## SiGe (F-43m) with Mg on 6.25% of the Ge sites (1.5×10²¹ cm⁻³), ordered alloy, periodic array of neutral dopants, at the undoped r2SCAN lattice
DFT (r2SCAN) results
remark: not checked against measurements
Δ(E_VBM − EF) on switching on spin-orbit coupling for the pristine host in the rigid-band approximation (RBA) at the same p-type carrier density: 0.057 eV

## Q³ α-cristobalite SiO2(101) surface (4.9 SiOH nm⁻²), band of the N-C stretch of CH2 bonded to C and N (mixed with the N-C stretch of CH3 bonded to N; the higher in wavenumber of 2 such; one mode per cell) at the reacting site after the step O-H* + Hf(NEtMe)4 → O-Hf(NEtMe)3* + HNEtMe, 1.6 nm² per periodic cell
rev-vdW-DF2 results
remark: the product may have lower forms
bond length averaged over the stretching bonds: 1.465 Å

## amorphous InGaZnO_x (In/Ga/Zn molar ratio 2/3/1), O atom (bonded to 1 In, 2 Ga and 1 Zn; 3.13 Å from the defect) at an O vacancy holding one H (charge +1; as H on metal; the missing O was bonded to 1 In and 2 Ga; nearest metals Ga at 1.6 Å, In at 2.5 Å, Ga at 2.8 Å, Ga at 2.8 Å and In at 3.2 Å)
LAK on r²SCAN geometries results
remark: such values missed their lab check; a learned potential made the glass; includes a lasting rearrangement of the glass
¹⁷O C_Q: 2.71 MHz

## zinc-blende ZnS(110) surface at a H2S coverage of one per top Zn, with one third of the H2S present as SH + H, reaction S-H* + WF6 → S-WF5* + HF (first ligand exchange), in-plane supercell area 1.22 nm²
rev-vdW-DF2//r²SCAN+rVV10 results
remark: not checked against measurements; the reference surface relaxed to a lower form
adsorption energy prior to reaction, negative for binding: -0.15 eV
energy change on going from the separated reactants to the separated products: 0.08 eV
energy change from separated reactants to products still adsorbed on the surface: -0.23 eV
energy required to desorb the gaseous product: 0.31 eV